Within PBEsol, Mg2SiSe4 (P-3m1) is found to have a ΔH<sub>f</sub> of -0.89 eV atom⁻¹.
F<sub>4</sub>La<sub>2</sub>Se<sub>2</sub>Sr (#139) was studied in AM05 (remark: doubtful: it includes the strain energy of another functional's geometry), where its ΔH<sub>f</sub> equals -3.25 eV atom⁻¹.
C<sub>6</sub>F<sub>6</sub> (#14) was studied in r2SCAN+D3(BJ)-ATM, where its ΔH<sub>f</sub> equals -0.96 eV atom⁻¹.
Au<sub>2</sub>BaO<sub>2</sub> (#141) was studied in MACE-MPA-0 (machine-learned potential), where its ΔH<sub>f</sub> equals -1.21 eV atom⁻¹.